Computed values

At the HSE06 level, a (11-20) slab of InGaF6 (space group R-3) (7.8 Å slab) shows a γ_surf of 0.71 J/m².